Computed values

adsorbed CHCHCHCHCHCHO on Rh(111) | rev-vdW-DF2 | minimum adsorbate–surface C–Rh distance 2.00 Å | minimum adsorbate–surface O–Rh distance 2.15 Å | max. C-C bond length (adsorbate) 1.46 Å | adsorbate C–O bond length 1.35 Å
adsorbed CH$_{3}$NC on Al/Rh-terminated RhAl(110) | rev-vdW-DF2 | minimum adsorbate–surface C–Rh distance 1.92 Å | maximum C-N bond length within the adsorbate 1.41 Å | adsorbate C–H bond length 1.10 Å